| formula | space group | system | theory | remark | result |
|---|---|---|---|---|---|
| monoclinic Ir5RhCo8 | C2, #5 | - | DFT-r2SCAN | - | magnetic moment per atom 1.2 μB/atom |
| monoclinic In3Au2P5 | C2/m, #12 | - | DFT-PBEsol | - | formation energy 0.1 eV atom⁻¹ |
| monoclinic ZrTaSn2S8 | P2/m, #10 | neutral missing S atom (v_S) (site 1 of 4), 24-atom cell | r²SCAN+D3(BJ) | - | DOS near E_F (about ±0.4 eV) 0.243 states/eV per atom |
| IrO3 | R-3c | (11-20) surface, 4.8 Å film | r²SCAN+D3(BJ)-ATM | - | WF 7.0 eV |
| TaMoRhCo | Fmmm | - | DFT-HSE06 | - | bulk modulus B 270 GPa |
| Cu2Zn3 | Fdd2 | (100) surface, 4.3 Å film | DFT-r2SCAN | - | mean nearest-neighbour distance 2.458 angstrom; film thickness (nucleus to nucleus) 2.591 angstrom; shortest interatomic distance 2.454 angstrom |
| Rb3NiO2 | P42/mnm | (100) surface, 12.5 Å film | DFT-PBEsol | - | DOS near E_F (about ±0.2 eV) 0.993 states/eV per atom; spin polarization around the Fermi energy -92.78 %; highest spin moment of any atom 0.831 μB |
| monoclinic Sn4S4Se3Te | Cm, #8 | Ga-on-Sn substitution (Ga_Sn) (site 3 of 3), 1 in 8 | DFT-HSE06 | - | calculated maximum gap around the Fermi energy 0.329 eV; calculated HOMO-LUMO energy gap ΔE_HL 0.000 eV |
| tetragonal Zn4STe3 | I-42m, #121 | - | DFT-HSE06 | - | calculated E_g (direct) 2.203 eV |
| monoclinic In2Al(001) slab | C2/c, #15 | 11.1 Å film | DFT-r2SCAN | doubtful | DOS near E_F (about ±0.2 eV) 0.461 states/eV per atom |
| CaLaNiCu | Amm2 | (010) surface, 7.9 Å film | vdW-DF-cx | - | WF 2.2 eV |
| Pb4SnSe2Te3 | C2/m | (010) surface, 8.9 Å film | DFT-PBEsol | - | electron affinity (EA) 3.9 eV |